Computed values

ZrTiTe3 in P21/m, (010) surface, 7.6 Å film
functional: r2SCAN+D3(BJ)-ATM
surface energy per unit area: 0.81 J m-2

Zr2AuGe2(100) slab in #127, 10.2 Å slab
functional: r2SCAN+SOC
remark: doubtful: it includes the strain energy of another functional's geometry
surface energy per unit area: 1.62 J m-2

K3OBr(100) slab in #127, 14.5 Å slab
functional: SevenNet-0 (machine-learned potential)
surface energy per unit area: 0.19 J m-2

Sc2As in P-62m, (10-10) surface, 6.3 Å film
functional: r2SCAN
surface energy per unit area: 1.15 J m-2

Pb3Sn2Se2Te3(100) slab in #12, 12.7 Å slab
functional: SCAN+rVV10
remark: doubtful: it includes the strain energy of another functional's geometry
surface energy per unit area: 0.45 J m-2

paratellurite (tellurium dioxide), (100) surface plane, 9.7 Å slab
functional: mBEEF
remark: doubtful: it includes the strain energy of another functional's geometry
surface energy per unit area: 0.37 J m-2

CsK4H5 in C2/m, (110) surface, 11.5 Å film
functional: PET-OMAD-S+D3(BJ) (machine-learned potential)
surface energy per unit area: 0.48 J m-2

Cs2RhF4Cl2(100) slab in #139, 6.9 Å slab
functional: r2SCAN
surface energy per unit area: 0.16 J m-2

Ca2Ni3CuSi2(11-20) slab in #156, 9.9 Å slab
functional: r2SCAN
surface energy per unit area: 1.51 J m-2

YAuSi(11-20) slab in #187, 4.3 Å slab
functional: r2SCAN+SOC
surface energy per unit area: 1.53 J m-2

Sc2Rh3Ga(10-10) slab in #164, 11.4 Å slab
functional: PBEsol
surface energy per unit area: 2.10 J m-2

Ag3Al5(110) slab in #123, 8.1 Å slab
functional: EAM (force field)
surface energy per unit area: 0.96 J m-2

SrZnRhSn2(100) slab in #129, 9.1 Å slab
functional: MACE-MPA-0 (machine-learned potential)
surface energy per unit area: 0.71 J m-2

LiMgPdSn in F-43m, (110) surface, 6.8 Å film
functional: r2SCAN
surface energy per unit area: 0.93 J m-2

Ti3Co2Cu3 in P-62m, (10-10) surface, 16.8 Å film
functional: WC
remark: doubtful: it includes the strain energy of another functional's geometry
surface energy per unit area: 2.89 J m-2

Co2ZnSn4(10-11) slab in #166, 10.8 Å slab
functional: rev-vdW-DF2
remark: doubtful: it includes the strain energy of another functional's geometry
surface energy per unit area: 1.01 J m-2

CaPdGa2Ge(100) slab in #107, 6.2 Å slab
functional: r2SCAN+SOC
remark: doubtful: it includes the strain energy of another functional's geometry
surface energy per unit area: 0.98 J m-2

Ca5S4Se in C2/m, (100) surface, 11.6 Å film
functional: r2SCAN
surface energy per unit area: 1.38 J m-2

CaLa2As2 in P4/mbm, (100) surface, 8.0 Å film
functional: PBEsol
surface energy per unit area: 1.32 J m-2

Zr2S3 in C2/m, (010) surface, 21.4 Å film
functional: BEEF-vdW
remark: doubtful: it includes the strain energy of another functional's geometry
surface energy per unit area: 0.68 J m-2

V7Co6 in R-3m, (10-11) surface, 11.9 Å film
functional: vdW-DF2
remark: doubtful: it includes the strain energy of another functional's geometry
surface energy per unit area: 2.46 J m-2

BaPdAlSi2 in I-4m2, (100) surface, 4.3 Å film
functional: r2SCAN
surface energy per unit area: 0.84 J m-2

cadmium orthosilicate (Cd2SiO4) in #70, (001) surface plane, 11.8 Å slab
functional: PBEsol
surface energy per unit area: 0.86 J m-2

NiAu5Cu6(010) slab in #65, 11.7 Å slab
functional: PBEsol
surface energy per unit area: 1.41 J m-2